Calculated properties

thermal ALD of Ru on Ru(10-11) from Ru(acac)3, then HCOOH, doses: 10 Pa for 2 s then 100 Pa for 10 s, with 5 s purges, acac: acetylacetonate
functional: a mean-field microkinetic model on r2SCAN+rVV10//rev-vdW-DF2 (worse than guessing on published processes)
remark: this model missed its lab check; the precursor already loosens a ligand as it lands; the model has no sink for the precursor's carbon, so any that stays limits growth
ALD window start temperature (temperature scan 50 to 400 °C): 375 °C

Ir(CH2CHCHCH2)Cp/O2 thermal ALD process for Ir on Ir(100), doses: 10 Pa for 2 s then 100 Pa for 10 s, with 5 s purges
functional: a mean-field microkinetic model on rev-vdW-DF2 (worse than guessing on published processes)
remark: this model missed its lab check; depends on steps whose barriers are unknown; the model has no sink for the precursor's carbon, so any that stays limits growth; the precursor may go on decomposing, so the real window may end far lower; the film may be impure; the window has gaps
ALD window start temperature (temperature scan 50 to 400 °C): 50 °C